optB86b-vdW run on TiNbAu in P4/nmm finished: density of states within about 0.2 eV of the Fermi level = 0.931 states/eV per atom